First-principles data

With DFT (r2SCAN), we obtain for an O atom (bonded to 2 In and 1 Ga; 2.92 Å from the defect) at an O vacancy holding one H (charge -1; as H on metal; the missing O was bonded to 2 Ga and 1 Zn; nearest metals Zn at 1.5 Å, Ga at 1.7 Å, Ga at 2.1 Å, In at 3.3 Å and In at 3.8 Å) in amorphous InGaZnO4 of low density (5.24 g/cm³) (remark: not checked against measurements; a learned potential made the glass; metals trap two of the electrons, and in HSE06 such forms are almost never as stable as charge +1; without the cell's charged background, about 0.2 eV higher per unit of positive charge; with the core hole its sign may differ) an O 1s BE shift (initial state only) vs. mean O BE of the defect-free film of -0.18 eV and an O 1s BE shift (initial state only, same atom, defective minus pristine) of -0.17 eV.